Calculated properties

Task: estimate the DFT-r2SCAN result for the hafnium zirconium carbide HfZr5C6 in C2/m (+2.25% (100) biaxial strain).
Answer: computed band gap 0.00 eV

Q: What does r2SCAN50 give for Hf3PtS2Se6 in P2/m (+1% strain along the [010] axis, no transverse cell relaxation)?
A: The computed band gap is 3.13 eV.

Task: estimate the HISS result for MgVO3 in R-3 (spins ferromagnetic).
Answer: computed band gap 3.79 eV

Q: What does DFT-HSE06 give for Y5N in R-3m (-0.75% uniaxial strain along [1-100])?
A: The computed band gap is 0.00 eV.

Q: What does DFT (LDA) give for the Fe-Co-Ni compound FeCo2Ni in I-4m2?
A: The computed band gap is 0.00 eV.

Task: estimate the HSE06@PBE result for the indium gallium phosphide In5GaP6 in P3m1 (+2% (0001) biaxial strain).
Answer: computed band gap 0.98 eV

Q: What does HSE03+SOC give for the Y-Ag-Mg-Ga compound Y2Ag2MgGa2 in P-1 (C2/m site ordering)?
A: The computed band gap is 0.00 eV.

Task: estimate the DFT (LDA) result for Hf2ZrSiO8 in P-42m.
Answer: computed band gap 3.95 eV